Calculated properties

| compound | space group | case | method | calculated largest Eg near the Fermi energy [eV] | calculated occupied-unoccupied gap [eV] |
|---|---|---|---|---|---|
| tetragonal GeSi₆ | I4₁/amd | Ga-for-Si substitution (site 1 of 3), 1.67% Ga | HSE06 | 0.897 | 0.000 |